Simulation summary

| formula | space group | case | functional | remark | result |
|---|---|---|---|---|---|
| monoclinic HfO2 | - | La-In pair (La_Hf–In_Hf), charge -1, spin 1/2, about C1 symmetry, nucleus: Hf with 7 O at 2.01 to 2.34 Å, 2.17 Å from the atom with the most spin | DD-PBE0 on HSE06 geometries | this charge is never the stable one | net spin on the atom (in its Voronoi cell) -0.016 electrons |
| complexation reaction [WO4]²⁻ + C2H4O3 = [WO2(C2H2O3)(OH)2]²⁻ in water | - | ligand, in any protonation state: glycolate | ωB97M-V/SMD//B3LYP-D4 with 12 explicit outer waters | not checked against measurements, and ωB97M-V/SMD's mean absolute error on binding constants is 2.5 log units | log10 of the equilibrium constant at 25 °C 5.3; standard Gibbs energy of reaction at 25 °C -30.1 kJ/mol |
| aqueous protolytic equilibrium [Sc(H2PO4)(H2O)5]²⁺ ⇄ [Sc(HPO4)(H2O)5]⁺ + H⁺ | - | ligand, in any protonation state: phosphate | PBE0-D3(BJ)/SMD//B3LYP-D4 with no outer waters and a literature proton hydration energy | the same calculation in ωB97M-V/SMD missed its lab check; the method's mean absolute error on like measurements is 4.1 log units | pKa at 25 °C 2.7 |
| a-InZnO (In:Zn = 1:1) | - | O atom (bonded to 3 In and 1 Zn; 2.90 Å from the defect) at an O vacancy (charge +2; the missing O was bonded to 2 In and 2 Zn; nearest metals Zn at 2.1 Å, In at 2.3 Å, Zn at 2.5 Å, In at 3.0 Å and In at 3.6 Å) | LAK on r2SCAN geometries | such values missed their lab check; a learned potential made the glass; includes a lasting rearrangement of the glass | quadrupole coupling C_Q of ¹⁷O 1.97 MHz |
| a 3-atom Mg cluster on bare AlN(10-10) | - | lowest heaped or upright form | r2SCAN+rVV10 | - | shortest Mg-Mg distance within the cluster 2.93 Å; shortest distance to a surface N atom 1.99 Å; net Hirshfeld spin moment on the cluster 0.2 μB; adhesion energy against the free cluster frozen in this shape (positive if bound) 4.42 eV |
| interstitial Cl in amorphous In-Ga oxide (In:Ga = 1:2) | - | at a site where it rests at charge -1 as a chloride ion, with Cl bonded to In at 2.56 Å, In at 2.56 Å, In at 2.73 Å, Fermi level at the conduction band minimum, against ½Cl2 | HSE | a learned potential made the glass; not checked against measurements; one site in one model; includes a lasting rearrangement of the glass | formation energy (charge -1) -0.49 eV |
| ZrN | Fm-3m | interstitial Ar diffusion, resting state: Ar_N + kicked-out N | r2SCAN+rVV10 on rescaled r2SCAN geometries | not checked against measurements; the small cell strains the interstitial, raising its energy; the small cell strains the saddle, raising its energy | migration barrier for diffusion in three dimensions (without zero-point energy) 1.71 eV; migration barrier for diffusion in three dimensions (with zero-point energy from r2SCAN) 1.70 eV |
| sinoite (Si2N2O) | - | H-N pair (H_i–N_O), minimum-energy configuration at every charge state | HSE | the pair may not be bound; not checked against measurements | relaxation volume (charge -2, Fermi level at the valence band top) 10.5 Å³; relaxation volume (charge -2, Fermi level at the conduction band bottom) -8.0 Å³; slope of the formation energy with tensile biaxial strain in the (001) plane (charge -2, Fermi level at the valence band top) -220 meV/%; slope of the formation energy with tensile strain under uniaxial stress along [100] (charge -2, Fermi level at the valence band top) -177 meV/% |
| regular O atom near the interface of SiO2 on Si0.5Ge0.5(001) strained to Si | - | 0.5 Å into the amorphous SiO2 from interface 1, total charge +1, reaction: H in a bond of the channel → H on the interface's O | r2SCAN + harmonic transition-state theory | one path at one site in one model; only H's modes are counted; no tunnelling; not checked against measurements | kinetic isotope effect on the reverse rate, hydrogen over deuterium (at 125 °C) 5.1; kinetic isotope effect on the reverse rate, hydrogen over deuterium (at 400 °C) 2.7 |
| amorphous 3:2:1 indium-gallium-zinc oxide | - | Ga atom (bonded to 5 O; 2.43 Å from the defect) at interstitial H (charge -1; as a hydroxyl; nearest metals Ga at 2.4 Å, In at 2.7 Å, Ga at 2.8 Å, Ga at 3.0 Å and Ga at 3.0 Å) | LAK on r2SCAN geometries | such values missed their lab check; a learned potential made the glass; metals trap two of the electrons, and in HSE06 such forms are almost never as stable as charge +1 | quadrupole coupling C_Q of ⁷¹Ga -14.7 MHz |
| α-cristobalite SiO2(101) with 4.9 single silanols per nm² | - | etch step (*NH)2(*O)SiF + CH3F(g) → (*NH)2SiF2 + *OCH3 (CH3F breaking the Si-O back bond; NH in place of two of the site's O neighbours), 1.63 nm² cell | r2SCAN+rVV10 | - | zero-point correction to the reaction energy (from the separated reactants to the product) 0.10 eV |
| elementary step CH3OH* + F* → CH3O* + HF* on Ir(100) | - | - | rev-vdW-DF2 | not checked against measurements | reaction energy (each species adsorbed separately) -0.01 eV |